DFT results

| crystal | system | method | remark | result |
|---|---|---|---|---|
| TiN(111), with a full layer of NH in the places of the next N | reaction N-H* + MoOCl4 → N-MoOCl3* + HCl, 0.93 nm² cell | rev-vdW-DF2//r2SCAN+rVV10 | not checked against measurements | overall energy change of reaction from isolated reactants to isolated products -0.54 eV; energy of the separated products relative to the separated reactants, with surface annealing -1.13 eV |
| Si(110) at 1 ML H coverage (one H on every top-layer Si) | reaction Si3H8 → SiH(SiH3)2* + H* (opening one of the surface's Si-Si bonds), 1.25 nm² supercell | rev-vdW-DF2//r2SCAN+rVV10 | not checked against measurements | energy of the adsorbed products relative to the separated reactants 0.67 eV |
| a-SiO2 (4.1 OH/nm²) | reaction CoCp(CO)2 → Co(C5H5)(CO)* + CO (CoCp(CO)2 = dicarbonyl(cyclopentadienyl)cobalt) at a full inhibitor layer of (dimethylamino)trimethylsilane (bound by SiMe3(NMe2) + H* → SiC3H9* + C2H7N; 2.8 per nm²), less one molecule per cell,, 1.45 nm² supercell | optB88-vdW//r2SCAN+rVV10 | not checked against measurements; one patch of a glass that a learned potential made; the slab has a lower form | energy of the adsorbed products relative to the separated reactants 1.35 eV; overall energy change of reaction from isolated reactants to isolated products 1.36 eV |
| pristine Ta(110) | reaction MoCl5 → MoCl4* + Cl* at a full inhibitor layer of aniline (bound by aniline → C6H6N* + ½ H2; 2.4 per nm²), 1.23 nm² supercell | rev-vdW-DF2//r2SCAN+rVV10 | not checked against measurements; a product has no bond to the surface, and might desorb | energy of the adsorbed products relative to the separated reactants -1.95 eV |
| bare c-TaN(100) (distorted) | reaction Mo(PhEt)2 → C16H19Mo* + H* (by C-H scission, with the H going to the surface's N; Mo(PhEt)2 = bis(ethylbenzene)molybdenum), 1.54 nm² supercell | optB88-vdW//r2SCAN+rVV10 | not checked against measurements; a structure isn't fully relaxed; its electronic state is in doubt; the ideal slab's distortion is peculiar to this cell | energy of the adsorbed products relative to the separated reactants -1.45 eV |
| pristine Pt(111) | reaction [C4H9O3P]H* + Hf(NMe2)4 → [C4H9O3P]Hf(NMe2)3* + HNMe2 (Hf(NMe2)4 = tetrakis(dimethylamido)hafnium) at a full inhibitor layer of butylphosphonic acid (bound by BuPO3H2 → PC4H10O3* + ½ H2; 4.8 per nm²), 1.67 nm² supercell | rev-vdW-DF2//r2SCAN+rVV10 | not checked against measurements; a chelated product may be lower | energy of the adsorbed products relative to the separated reactants -2.49 eV; overall energy change of reaction from isolated reactants to isolated products -1.84 eV |
| aminated monoclinic HfO2(001), with 3.8 bridging NH2 and 3.8 bridging OH per nm² | reaction [C6H5N]H* + HfCl4 → [C6H5N]HfCl3* + HCl at a full inhibitor layer of aniline (bound by aniline + NH2* → C6H6N* + NH3; 3.8 per nm²), less one molecule per cell,, 1.06 nm² cell | HSE06-D3(BJ)//r2SCAN+rVV10 | not checked against measurements; the slab has a lower form | overall energy change of reaction from isolated reactants to isolated products -0.65 eV |
| non-crystalline Si3N4 with 4.3 surface NH2 and 4.3 surface NH per square nanometer | reaction [C9H21NO3Si]H* + Ru(EtCp)2 → [C9H21NO3Si]Ru(EtCp)* + EtCpH (Ru(EtCp)2 = bis(ethylcyclopentadienyl)ruthenium) at a full inhibitor layer of (3-aminopropyl)triethoxysilane (bound by APTES → SiC9H22NO3* + H*; 1.7 per nm²), 1.16 nm² supercell | HSE06-D3(BJ)//r2SCAN+rVV10 | not checked against measurements; a spectator ligand has slipped on or left its metal; its edge-sharing tetrahedra may be unusually reactive; one patch of a glass that a learned potential made; the reference layer relaxed to a lower form; the slab has a lower form | energy of the adsorbed products relative to the separated reactants 2.81 eV |
| pristine Rh(111) | reaction C5H14NSi* → CH2* + C4H12NSi* at a full inhibitor layer of (dimethylamino)trimethylsilane (bound by SiMe3(NMe2) → SiC5H14N* + ½ H2; 2.0 per nm²), 0.99 nm² supercell | r2SCAN+rVV10 | this method missed its lab check on layers' densities and losses; r2SCAN+rVV10's magnetism here may be an artefact; the products may lie far above their lowest places | heat of reaction at the DFT energy level (ΔE), to adsorbed products -0.42 eV |
| pristine Ru(0001) | reaction C3H8ClSi* → CH2* + C2H6ClSi* at a full inhibitor layer of chlorotrimethylsilane (bound by SiMe3Cl → SiC3H8Cl* + ½ H2; 2.5 per nm²), 1.57 nm² supercell | RPBE//r2SCAN+rVV10 | r2SCAN+rVV10 missed its lab check on layers' densities and losses; some of the layer's molecules broke further as it was packed; the products may lie far above their lowest places | heat of reaction at the DFT energy level (ΔE), to adsorbed products -0.08 eV |
| W(110), with half a layer of O in threefold hollows (2×1) | reaction HfCl4 → HfCl3* + Cl* at a full inhibitor layer of (dimethylamino)trimethylsilane (bound by SiMe3(NMe2) → SiC3H9* + C2H6N*; 1.2 per nm²), 1.70 nm² cell | r2SCAN+rVV10 | not checked against measurements | energy of the adsorbed products relative to the separated reactants -1.60 eV |
| Si0.5Ge0.5(100) whose mixed Si-Ge dimers bear OH on Si and H on Ge, on alternating sides of the row | reaction Ge-H* + MoCl5 → Ge-MoCl4* + HCl, 1.22 nm² supercell | r2SCAN+rVV10 | not checked against measurements; one random arrangement of the alloy | overall energy change of reaction from isolated reactants to isolated products -1.16 eV |
| Mo native oxide, modeled as a-MoO3 with 4.1 OH/nm² | reaction O-H* + MoO2Cl2 → O-MoO2Cl* + HCl at a full inhibitor layer of pyridine (bound by pyridine → C5H4N* + H*; 2.0 per nm²), 1.46 nm² supercell | rev-vdW-DF2//r2SCAN+rVV10 | not checked against measurements; a structure isn't fully relaxed; its electronic state is in doubt; one patch of a glass that a learned potential made | overall energy change of reaction from isolated reactants to isolated products -0.52 eV |
| pristine Cu(111) | reaction HfCp(OMe)3 → Hf(C5H5)(OMe)2* + OMe* (HfCp(OMe)3 = (cyclopentadienyl)trimethoxohafnium) at a full inhibitor layer of acetic acid (bound by AcOH → C2H3O2* + ½ H2; 6.7 per nm²), 1.48 nm² supercell | optB88-vdW//r2SCAN+rVV10 | not checked against measurements; the inhibitors move aside, over an unknown barrier | energy of the adsorbed products relative to the separated reactants -0.02 eV |
| clean RuO2(110) | reaction HfCl4 → HfCl3* + Cl*, 1.18 nm² supercell | optB88-vdW//r2SCAN+rVV10 | not checked against measurements; its electronic state is in doubt; r2SCAN+rVV10's magnetism here may be an artefact | energy of the adsorbed products relative to the separated reactants -4.16 eV |
| amorphous Al2O3 with 7.2 OH per nm² | reaction C5H7O2* + H2O → Hacac + OH* at a full inhibitor layer of acetylacetone (enol) (bound by Hacac + OH* → C5H7O2* + H2O; 3.6 per nm²), 1.11 nm² cell | ωB97M-V//r2SCAN+rVV10 | r2SCAN+rVV10 missed its lab check on layers' densities and losses; one patch of a glass that a learned potential made; the slab has a lower form | overall energy change of reaction from isolated reactants to isolated products 0.52 eV |
| amorphous WO3 with 4.1 OH per nm² (a model of tungsten's native oxide), carrying the product of O-H* + Mo(MeCp)(CO)2(NO) → O-Mo(CO)2(NO)* + MeCpH | reaction Mo(CO)2(NO)* + H2 → MoH(CO)2(NO)* + H* (with that H on an atom that held the fragment), 1.46 nm² supercell | r2SCAN+rVV10 | not checked against measurements; one patch of a glass that a learned potential made; the path was followed in a higher electronic state; the precursor's own reaction is doubtful | energy of the adsorbed products relative to the separated reactants 0.98 eV |
| pristine Co(0001) | reaction Ru(acac)3 → Ru(acac)2* + acac* (Ru(acac)3 = tris(acetylacetonato)ruthenium), 1.47 nm² supercell | optB88-vdW//r2SCAN+rVV10 | not checked against measurements | energy change from isolated reactants to adsorbed products, surface annealed -2.79 eV |
| hydroxylated hexagonal La2O3(0001), with 10.0 OH per nm² | reaction [C4H9S]* + HfCl4 → Cl* + [C4H9S]HfCl3 at a full inhibitor layer of butanethiol (bound by BuSH + OH* → C4H9S* + H2O; 5.8 per nm²), less one molecule per cell,, 1.20 nm² cell | ωB97M-V//r2SCAN+rVV10 | not checked against measurements; other bonds change too; the slab has a lower form; the surface has many forms, and lower ones may exist | overall energy change of reaction from isolated reactants to isolated products 0.61 eV |
| Cu2O(100) with 5.6 bridging OH per nm² (a model of copper's native oxide), carrying the product of O-H* + Mo(NMe2)4 → O-Mo(NMe2)3* + HNMe2 | reaction Mo(NMe2)3* + H2 → MoH(NMe2)2* + HNMe2, 1.43 nm² supercell | r2SCAN+rVV10 | not checked against measurements | energy of the adsorbed products relative to the separated reactants -0.10 eV |
| (0001) surface of wurtzite CoO bearing 5.7 bridging OH groups per square nanometre, representing cobalt native oxide | reaction Ru(tmm)(CO)3 → C7H5O3Ru* + H* (by C-H scission, and then H2O leaves to the gas; Ru(tmm)(CO)3 = tricarbonyl(trimethylenemethane)ruthenium) at a full inhibitor layer of ethanol (bound by EtOH + OH* → C2H5O* + H2O; 5.7 per nm²), less one molecule per cell,, 1.40 nm² supercell | r2SCAN+rVV10 | not checked against measurements; other bonds change too; the inhibitors move aside, over an unknown barrier | energy of the adsorbed products relative to the separated reactants 0.69 eV; overall energy change of reaction from isolated reactants to isolated products 2.01 eV |
| hydroxylated (-111) surface of monoclinic ZrO2, with 4.5 bridging OH groups per nm² | reaction O-H* + MoO2(acac)2 → O-MoO(OH)(acac)2* (MoO2(acac)2 = bis(acetylacetonato)dioxomolybdenum), 1.33 nm² supercell | optB88-vdW//r2SCAN+rVV10 | not checked against measurements; other bonds change too | energy change from isolated reactants to adsorbed products, surface annealed -2.05 eV |
| pristine Mo(110) | reaction WCl5 → WCl4* + Cl*, 1.12 nm² supercell | RPBE//r2SCAN+rVV10 | not checked against measurements; a structure isn't fully relaxed | energy change from isolated reactants to adsorbed products, surface annealed -4.48 eV |
| a-Si2N2O surface with 1.7 NH2 nm⁻², 3.4 OH nm⁻² and 3.4 NH nm⁻² | reaction O-H* + RuCp2 → O-Ru(C5H5)* + CpH (RuCp2 = bis(cyclopentadienyl)ruthenium), 1.18 nm² supercell | rev-vdW-DF2//r2SCAN+rVV10 | not checked against measurements; its edge-sharing tetrahedra may be unusually reactive; one patch of a glass that a learned potential made; the slab has a lower form | energy of the adsorbed products relative to the separated reactants 0.64 eV; overall energy change of reaction from isolated reactants to isolated products 2.23 eV; energy cost of desorbing the volatile by-product 1.60 eV |